Computed values

Formula  Space group  System  Method  DOS within ~0.4 eV of E_F [states/eV per atom]
Ca₄AuGa₃  Pmm2  In at the Au position, 1 in 4  GGA-PBEsol  0.628